Calculated properties

Formula	Symmetry	System	Method	Remark	Result	experiment
Ba1 N3 W1	No. 1	O_{N} (site 5 of 6), 1 in 18	HSE06	-	calculated largest energy gap near the Fermi level 1.349 eV; calculated E_LUMO − E_HOMO 1.349 eV; net spin magnetic moment per cell 1 μ_B; maximum local spin moment 0.246 μ_B	-
Hf1 Ir2 Sc1	-	thin film exposing the (100) face, about 9 Å thick ({110} on the underlying cubic axes)	HSE06	-	near-Fermi-level density of states (DOS, window half-width ≈ 0.2 eV) 0.479 states/eV per atom	-
O8 Ti1 V3	No. 71	-	r2SCAN	-	V/N 10.0 Å3/atom	-
B2 ruthenium monoaluminide	-	Be_{Al}, 12.5% Be	MS2	doubtful	near-Fermi-level density of states (DOS, window half-width ≈ 0.4 eV) 0.816 states/eV per atom	-
Nb2 Pt3 S6 Se4	No. 156	Al_{Nb} (next to 6 S), 1 in 6	r2SCAN+rVV10	-	near-Fermi-level density of states (DOS, window half-width ≈ 0.4 eV) 0.264 states/eV per atom	-
Ba2 Cd1 H6	No. 139	V_{H}^{×} (2-fold site), 36-atom cell, from the pure elements	PBEsol	-	ΔEf 0.70 eV	-
(100)-oriented N2 Ti1 V2 W1 surface	No. 44	3.9 Å film	r2SCAN+SOC	-	vacuum work function 3.41 eV	-
Pd12 Sc3 Zr1	No. 123	V_{Pd}^{×} (site 4 of 5), 32-atom cell, from the pure elements	r2SCAN	-	ΔEf 1.73 eV	-
(10-10)-oriented As1 Mo1 Ni1 surface	No. 189	5.2 Å film	PET-OMat-S (machine-learned potential)	-	surface energy per unit area 1.58 J m⁻²	-
(010)-oriented Ag1 Ca1 La1 Te3 surface	No. 11	4.3 Å film	HSE06	-	conduction band minimum below the vacuum level 3.45 eV	-
Al3 Ta2	-	thin film exposing the (100) face, about 9 Å thick, with Ru for the outermost Al	PBEsol	-	near-Fermi-level density of states (DOS, window half-width ≈ 0.2 eV) 0.679 states/eV per atom	-
Al4 Pt3 Rh1	No. 146	V_{Rh}^{×}, 32-atom cell	r2SCAN+SOC	-	near-Fermi-level density of states (DOS, window half-width ≈ 0.4 eV) 0.352 states/eV per atom	-
AlSb (aluminium antimonide)	No. 136	(101) facet, 11.3 Å film	HSE06	-	calculated Eg (direct) 1.816 eV	bulk AlSb (F-43m): smallest direct gap 2.32 eV
Co1 Mg1 Sc2	No. 123	Zr_{Sc}, 1 in 16	r2SCAN	-	a-axis length 3.202 Å; lattice parameter c 7.726 Å; ⟨d⟩ from the doped site to its 4 NNs 2.684 Å; relative change in volume per atom 0.082 %	-
Fe2 Pt3 V1	-	thin film exposing the (110) face, about 8 Å thick ({110} on the underlying tetragonal axes), with Mn for the outermost Fe	r2SCAN	doubtful	vacuum work function 4.64 eV	-
Ge2Si5C	P3m1	-	GFN1-xTB (tight binding)	-	near-Fermi-level density of states (DOS, window half-width ≈ 0.4 eV) 0.169 states/eV per atom	-